Calculated properties

Crystal	Case	Method	Remark	Peak cross-section of the O K-edge absorption (the only peak) [Mb]
amorphous InGaZnO4 of low density (5.24 g/cm³)	O atom (neighbours Ga at 1.85 Å (which has 4 O), In at 2.07 Å (5 O), Zn at 2.07 Å (5 O)), defect-free, quenched sample 2, 1 eV broadening, energy scale calibrated to ZnO's measured peak	LAK with a full core hole on r2SCAN geometries	not checked against measurements; a learned potential made the glass	1.06